Calculated properties

At the HSE06 on r²SCAN geometries level, a Ga atom (neighbours O at 1.81, 1.86, 1.87 and 1.92 Å; nearest metal Ga at 3.04 Å; 4.73 Å from the defect) at an O vacancy holding one H (charge 0; as H on metal; the missing O was bonded to 1 Ga and 3 Zn; nearest metals Zn at 1.8 Å, Zn at 1.9 Å, Ga at 1.9 Å, Ga at 2.9 Å and Zn at 3.0 Å) in amorphous gallium zinc oxide with an atomic Ga:Zn ratio of 1:1 (remark: not checked against measurements; a learned potential made the glass; it may ionize in a larger cell; this method's Ga and In couplings were 30 to 70% too small in two measured radicals; the isotropic part lacks core polarization; this form is never the stable one in HSE06) shows a Ga-69 isotropic HFCC of 111 MHz, a smallest-magnitude ⁶⁹Ga A-tensor principal value of 109 MHz, an intermediate-magnitude principal value of the ⁶⁹Ga hyperfine tensor of 109 MHz and a ⁶⁹Ga HFC tensor principal value of greatest magnitude of 115 MHz. According to DFT (r2SCAN), a Ga atom (neighbours O at 1.87, 1.88, 1.90, 1.95 and 2.25 Å; nearest metal Ga at 2.89 Å; 2.99 Å from the defect) at an O vacancy with one H 2.9 Å away (charge 0; as H on metal; the missing O was bonded to 3 Ga; the metals nearest to the vacant site are Ga at 1.7 Å, Ga at 1.8 Å, Ga at 2.2 Å, Ga at 3.4 Å and Ga at 3.4 Å) in amorphous gallium zinc oxide with an atomic Ga:Zn ratio of 5:1 (remark: not checked against measurements; a learned potential made the glass; this method's Ga and In couplings were 30 to 70% too small in two measured radicals; the isotropic part lacks core polarization; this form is never the stable one in HSE06) has a Ga-69 isotropic HFCC of 90.5 MHz, a smallest-magnitude ⁶⁹Ga A-tensor principal value of 86.6 MHz, an intermediate-magnitude principal value of the ⁶⁹Ga hyperfine tensor of 86.9 MHz and a ⁶⁹Ga HFC tensor principal value of greatest magnitude of 98.1 MHz.